PET-MAD-S 1.6 (machine-learned potential) gives neutral antisite antimony on the germanium sublattice (SbGe) (site 1 of 2) in GaGe2SbTe5 [#156] (36-atom supercell, referenced to the pure elements) (remark: doubtful: it includes the strain energy of another functional's geometry) a formation enthalpy of -0.26 eV. PET-MAD-S 1.6 (machine-learned potential) predicts that neutral antisite calcium on the lead sublattice (CaPb) in CaPbB4C4 [#97] (40-atom supercell, referenced to the pure elements) has a formation enthalpy of -3.99 eV. PBEsol predicts that the (001) surface of Mg3Zn2O5 [Immm] (15.0 Å film) has a calculated electronic band gap of 1.33 eV. r2SCAN predicts that manganese(II) titanate (MnTiO3) [#161] (remark: not the ground state) has a net magnetization of 1.00 μ_B/atom. LDA predicts that Ge2SbAuTe5 [#156] has a density of electronic states g(E) within roughly 0.4 eV on either side of the Fermi level of 0.516 states/eV per atom. optB88-vdW predicts that niobium disulphide (NbS2) [#194] (remark: doubtful) has a density of electronic states g(E) within roughly 0.4 eV on either side of the Fermi level of 0.682 states/eV per atom. WC gives Li3Ga2AlS5O [#8] an E_mix (ref. Li3Ga2AlO6 and Li3Ga2AlS6, both C2/m) of 78.25 meV/atom. PBE predicts that a neutral missing nickel atom (VNi) in nickeline (nickel arsenide) [#194] (32 atoms per supercell) has an avg. 1NN radial relaxation around the defect (+ outward, − inward) of -0.040 Å and a maximum host-atom displacement of 0.121 Å. PBEsol gives a (11-20)-oriented surface of aluminium oxide (Al2O3) [#148] (7.2-Å-thick slab) a surface formation energy of 1.87 J/m2. Experiment gives Al2O3 (phase not stated) a mean surface energy of 0.9 J/m². PBEsol predicts that Cd3HgZnTe5 [Cm] has a calculated max. energy gap near EF of 0.388 eV and a calculated highest occupied to lowest unoccupied eigenvalue gap of 0.388 eV. PBEsol gives a (11-20)-oriented surface of ordered InP0.5Sb0.5 [#156] (6.6-Å-thick slab) an average nearest-neighbour interatomic distance of 2.597 Å, a film thickness (nucleus to nucleus) of 5.165 Å and a shortest interatomic distance of 2.502 Å. PET-MAD-S 1.6 (machine-learned potential) predicts that a (100)-oriented surface of ordered Ga0.8Al0.2As [#44] (4.0-Å-thick slab) has a surface formation energy of 0.59 J/m2.